First-principles data

With RPBE//rev-vdW-DF2, we obtain for cyclo[C(CH$_2$CH$_3$)CH$_2$CH$_2$CH$_2$CH$_2$CH]* → cyclo[C(CH$_2$CH$_3$)CH$_2$CH$_2$CH$_2$CHCH]* + H* on Ru(10$\bar{1}$5) an intrinsic activation energy of the surface step, from the adsorbed reactant of 0.10 eV and a transition-state energy referenced to the vapour-phase reactant of -0.24 eV.
Calculations on the loss of one I atom from adsorbed CH$_3$I to the Mo(110) surface, leaving CH$_3$* and I* with rev-vdW-DF2 (remark: this method missed its lab check) yield an intrinsic activation energy of the surface step, from the adsorbed reactant of 0.25 eV and a transition-state energy referenced to the vapour-phase reactant of -1.04 eV.